Calculated properties

TiTaO3N (P212121), (211) surface / DFT-r2SCAN / surface energy: 1.26 J/m²
In4PH4I5 (P2) / r2SCAN+rVV10 / bulk modulus: 13 GPa